Calculated properties

When CScY2Zn (space group No. 123) is calculated with r²SCAN, the unscreened intraband plasma energy is 2.21 eV, the minimum unscreened ħω_p over polarizations is 1.57 eV, the lowest-energy plasmon is 7.57 eV, the solar absorptivity of the opaque material is 54 %, the T_vis of a 10 nm film is 33 % and the hyperbolic bandwidth is 0.00 eV.

When PtSc3Si2Zn3 (space group No. 189) is calculated with r²SCAN, the volume is 16.8 Å3/atom.

We ran r2SCAN+rVV10 on F3Xe (space group No. 14) and found that its single-crystal elastic constant C46 is 2.9 GPa.

When Bi2MgTe4 (space group No. 166) is calculated with r2SCAN+rVV10, the shear modulus is 16.5 GPa, the Young's modulus is 42.2 GPa, the Poisson coefficient is 0.28, the crystallographic density Dx is 6.86 g/cm³, the bulk modulus (K) is 30.3 GPa and the universal anisotropy is 0.50.

When GeHoNi (space group No. 62) is calculated with r²SCAN, the bare plasma frequency ωpl is 3.62 eV, the RMS Fermi velocity is 4.04 ×10⁵ m/s, the interconnect figure of merit ρλ is 16.0 ×10⁻¹⁶ Ω m², the smallest principal plasma frequency is 3.20 eV, the plasma frequency along the direction where it is highest is 4.32 eV and the ρ0λ along the best axis is 10.9 ×10⁻¹⁶ Ω m².

When AgMg6Zn2 (space group No. 164) is calculated with r²SCAN, the lightness in the CIE L*a*b* color space is 94, the a* is -1, the b* is 1 and the C*ab is 2.

When CdPH (space group Ama2) is calculated with r2SCAN shifted to the HSE06 gap, the theoretical absorption onset relative to the band gap is 0.69 eV, the E_onset (direct absorption, α = 10/μm) is 2.33 eV, the coefficient of direct absorption for 589 nm light is 6.4 per μm and the photovoltaic efficiency limit of a 0.5 μm film from direct optical transitions is 13.0 %.

We ran r2SCAN+U+rVV10 on CH10Cl3MnNO2 (space group No. 14) and found that its number of 2p electrons per carbon atom in filled states is 3.1, its centre of gravity of the occupied C 2p states with respect to the top of the valence band is -5.11 eV, its number of 2p electrons per oxygen atom in filled states is 5.0, its centre of gravity of the occupied O 2p states with respect to the top of the valence band is -5.10 eV, its number of 3p electrons per chlorine atom in filled states is 5.7 and its centre of gravity of the occupied Cl 3p states with respect to the top of the valence band is -1.91 eV.

We ran r2SCAN shifted to the HSE06 gap on CaBi2PdO6 (space group R3) and found that its zero-frequency electronic refractive index is 2.51, its electronic dielectric constant is 6.32, its n(589 nm) is 2.72, its zero-frequency electronic birefringence Δn(0) is 0.074, its double refraction for 589 nm light is 0.117 and its E_onset (direct absorption, α = 1/μm) is 2.55 eV.

When NaSbSe3Zn (space group No. 11) is calculated with r2SCAN+rVV10, the ΔEf is -0.70 eV/atom.

When the 119Sn Mössbauer parameters of In6Mg2Sn (space group No. 2) is calculated with r²SCAN, the tin isomer shift referenced to SnO2 or CaSnO3 is 2.58 mm/s, the Sn Mössbauer ΔEQ is 1.09 mm/s, the electric field gradient Vzz at Sn is -12.7 ×10²¹ V/m² and the EFG asymmetry parameter η at the Sn site is 0.47.

We ran r2SCAN+rVV10 on AsSb2Y3 (space group No. 164) and found that its single-crystal elastic constant C11 is 126 GPa, its single-crystal elastic constant C12 is 35.5 GPa, its single-crystal elastic constant C13 is 50.4 GPa, its single-crystal elastic constant C33 is 116 GPa, its single-crystal elastic constant C44 is 61.6 GPa and its single-crystal elastic constant C14 is 19.5 GPa.

We ran r2SCAN+U on Ni2FeAsO6 (space group R3) and found that its distance between the nearest arsenic and oxygen atoms is 1.81 Å, its distance between the nearest iron and oxygen atoms is 1.94 Å and its distance between the nearest nickel and oxygen atoms is 2.02 Å.

We ran r2SCAN+rVV10 on LaSr3Te4 (space group No. 65) and found that its N(EF) including spin-orbit coupling is 0.31 per eV per atom.

We ran r²SCAN on FeMn2NSn (space group No. 123) and found that its N(EF) including spin-orbit coupling is 0.35 per eV per atom.

We ran r²SCAN on Sc4SiAsTe2 (space group P2/m) and found that its ε1 at 633 nm is 5.8 and its imaginary part of the dielectric constant at a wavelength of 633 nm is 13.